Computed values

crystal, space group, system, theory, result, lab value
YHBr₂, "P6₃/mmc, #194", ε_biax = -2.4% in the (0001) plane, DFT-LDA, calculated smallest direct gap 3.572 eV, -
NaBeAs, P63/mmc, on the lattice of NaBeSb, DFT (PBEsol), calculated smallest direct gap 1.106 eV, -
GaAl3P2As2, Pmm2, at 1.5 GPa, GLLB-SC, calculated smallest direct gap 2.455 eV, -
zinc sulfide, "P6₃mc, #186", at 10 GPa, PBEsol+D3(BJ), calculated smallest direct gap 2.461 eV, "ZnS (β, zincblende, F-43m) at ambient pressure: band gap 3.84 eV"
KYS₂, "P3̄m1, #164", in the KBiS₂ lattice, DFT (PBEsol), calculated smallest direct gap 3.012 eV, -
LiSrAs, "P6̄m2, #187", -, CAM-B3LYP, calculated smallest direct gap 4.168 eV, -
anti-Ruddlesden–Popper Ca₄Bi₂O, -, -, hybrid DFT (HSE06), calculated smallest direct gap 1.792 eV, -
Al3P2Sb, I-4m2, +2% biaxial strain in the (001) plane, hybrid DFT (HSE06), calculated smallest direct gap 1.849 eV, -
Ga₂AlP₂Bi, "I4̄m2, #119", -, hybrid DFT (HSE06), calculated smallest direct gap 0.594 eV, -
Ge₂Si₃, "Imma, #74", -, hybrid DFT (HSE06), calculated smallest direct gap 0.993 eV, -
LiSi2P3, Imm2, +2.25% shear strain between [001] and [100], SOGGA11-X, calculated smallest direct gap 2.625 eV; energy relative to the unstrained cell 1.673 meV/atom; shear stress 1.260 GPa, -
KMg2Cd2P3, R-3m, on the lattice of KMg2Cd2As3, PBEsol+D3(BJ), calculated smallest direct gap 0.597 eV, -
wurtzite-kesterite copper zinc silicon sulfide, -, "+2.4% (100) biaxial strain, out-of-plane dimension fixed", r²SCAN+D3(BJ), calculated smallest direct gap 1.978 eV, "unstrained Cu2ZnSiS4 (wurtz-stannite, Pmn21): smallest direct gap 3.48 eV (single crystal, E parallel to c, extrapolated to 0 K, piezoreflectance)"
ZrHf₂SSe₅, "P3m1, #156", under uniaxial strain of -1% in the [112̄0] direction, r²SCAN0, calculated smallest direct gap 2.475 eV, -
Fr₂NbOF₅, "I4mm, #107", -, MS1, calculated smallest direct gap 4.929 eV, -
Mg3Cd2O5, Immm, -, RS-DDH, calculated smallest direct gap 3.923 eV, -